{"formula": "Pb5Ga3F19", "sg": "I4cm, #108", "xc": "r2SCAN", "Pb 6s electron count per atom (filled states)": 1.9, "VBM-referenced center of mass of the occupied Pb 6s partial DOS [eV]": -4.26, "Pb 6p electron count per atom (filled states)": 0.6, "VBM-referenced center of mass of the occupied Pb 6p partial DOS [eV]": -3.22, "Ga 4s electron count per atom (filled states)": 0.4, "VBM-referenced center of mass of the occupied Ga 4s partial DOS [eV]": -6.14}
{"formula": "Ca2AuP", "sg": "P21/m, #11", "xc": "r2SCAN", "Au 5d electron count per atom (filled states)": 9.8, "VBM-referenced center of mass of the occupied Au 5d partial DOS [eV]": -4.21, "P 3p electron count per atom (filled states)": 4.8, "VBM-referenced center of mass of the occupied P 3p partial DOS [eV]": -1.78}